Calculated properties

LDA run on rhombohedral CoRh [No. 166] (remark: doubtful) finished: mean atomic volume = 11.8 A^3/atom
PBE run on CeVO4 [I41/amd], +1.6% biaxial strain in the (100) plane (remark: doubtful) finished: electronic DOS in a window of about ±0.4 eV centered on the Fermi energy = 0.765 states/eV per atom, spin polarisation in the vicinity of the Fermi level = 86.64 %